First-principles data

K2NpMoO6 (potassium neptunium molybdenum oxide) (I4/mmm, tetragonal) by r2SCAN+U → mean Bader basin volume (K) 16.6 Å³, mean Bader basin volume (Np) 13.9 Å³, mean Bader basin volume (Mo) 10.4 Å³, mean Bader basin volume (O) 13.5 Å³
Gd3S4 (I-43d) by r2SCAN → mean Bader basin volume (Gd) 16.5 Å³, mean Bader basin volume (S) 24.7 Å³
Zr3CBiN (P-3m1, trigonal) by r2SCAN → mean Bader basin volume (Zr) 13.5 Å³, mean Bader basin volume (C) 15.0 Å³, mean Bader basin volume (Bi) 29.6 Å³, mean Bader basin volume (N) 13.1 Å³
FrRbSeO3 (P-3m1, trigonal) by r2SCAN → mean Bader basin volume (Fr) 39.4 Å³, mean Bader basin volume (Rb) 26.2 Å³, mean Bader basin volume (Se) 20.4 Å³, mean Bader basin volume (O) 18.0 Å³